{"compound": "Hf2IrCu", "space_group": "Fm-3m", "method": "r2SCAN", "bulk modulus [GPa]": 180}